Computed values

Q: What does DFT-PBEsol give for ZrAgAl in I4mm?
A: The lowest optical phonon at the zone centre (negative if imaginary) is 120.8 cm⁻¹.

Task: estimate the r2SCAN+D3(BJ) result for an In-on-Sn substitution in Cs2SnCl3Br in I4mm (1 in 5).
Answer: net spin moment of the cell 0.999 μB and largest spin moment on one atom 0.322 μB

Task: estimate the MACE-MPA-0+D3(BJ) (machine-learned potential) result for a neutral As vacancy defect in filled skutterudite PrFe4As12 (34-atom cell, from the pure elements).
Answer: formation energy 2.98 eV

Q: What does SCAN give for a neutral Ti vacancy defect (site 4 of 5) in Ti5Al11 in P4mm (32-atom cell)?
A: The density of states within about 0.4 eV of the Fermi level is 0.428 states/eV per atom.

Q: What does PET-MAD-S 1.6 (machine-learned potential) give for ordered Ba0.75Ca0.25Te0.5Se0.5 in Cmmm?
A: The volume is 37.5 Å³ per atom.

Q: What does hybrid DFT (HSE06) give for ThNiAl in P31m?
A: The density of states within about 0.4 eV of the Fermi level is 0.390 states/eV per atom.

Q: What does DFT-PBEsol give for Hf3TiPt6Ni6 in Fmm2?
A: The formation energy is -0.83 eV per atom.

Task: estimate the rVV10 result for NbMo3S4Se4 in P-6m2.
Answer: density of states within about 0.4 eV of the Fermi level 0.239 states/eV per atom

Q: What does SG4 give for Ge substituting for Bi in Sr5Bi3 in P63/mcm (1 in 12) (remark: doubtful: it includes the strain energy of another functional's geometry)?
A: The substitution energy is 0.96 eV.

Task: estimate the hybrid DFT (HSE06) result for the (110) surface plane of HfPdCu in P4/mmm (4.7 Å film).
Answer: theoretical band gap 0.00 eV

Task: estimate the OFR2 result for a neutral B interstitial in TaWRu6 in P4/mmm (32-atom cell, from the pure elements) (remark: doubtful: it includes the strain energy of another functional's geometry).
Answer: formation energy -1.21 eV

Task: estimate the rMS-RPBEl result for the (11-20) surface plane of BaZn2Al in R3m (4.3 Å film) (remark: doubtful: it includes the strain energy of another functional's geometry).
Answer: surface energy 0.62 J/m²

Q: What does r2SCAN+rVV10 give for a sheet of Ga4Se3S in C2/m (1 layer)?
A: The cleavage energy is 0.24 J/m².

Q: What does TM give for a neutral La vacancy (next to 1 Ge, 2 P and 3 Te) in La4GePTe2 in P2/m (32-atom cell, from the pure elements) (remark: doubtful: it includes the strain energy of another functional's geometry)?
A: The formation energy is 4.25 eV.

Q: What does SevenNet-l3i5 (machine-learned potential) give for a Zn-on-Au substitution in NaAuGe in Imm2 (1 in 8)?
A: The substitution energy is 0.34 eV.

Q: What does DFT (r2SCAN) give for TaWSSe3 in P-6m2?
A: The density of states within about 0.4 eV of the Fermi level is 0.382 states/eV per atom.